DFT results

Q: What does TASK give for an O vacancy with 2 La in place of 2 Hf beside it near the interface of amorphous HfO2 on amorphous In2O3 (5.4 Å into the amorphous HfO2 from interface 1) (remark: one site in one model; the same calculation in HSE06 missed its lab check)?
A: The transition level above valence band of amorphous In2O3 (+2/0) is 0.48 eV.